Calculated properties

compound, space group, case, functional, remark, result
NiC2N2S2, C2/m, "neutral C interstitial, 42-atom cell", PBEsol+SOC, -, total magnetic moment per cell 9.991 Bohr magnetons; largest atomic spin magnetic moment 1.286 Bohr magnetons; maximum absolute local orbital moment 0.103 Bohr magnetons
Ga3Al3AsSb5, No. 156, "neutral gallium antisite on the antimony site (Ga_Sb) (site 1 of 5), 36-site supercell", r²SCANh, doubtful, total magnetic moment per cell 0.500 Bohr magnetons; largest atomic spin magnetic moment 0.063 Bohr magnetons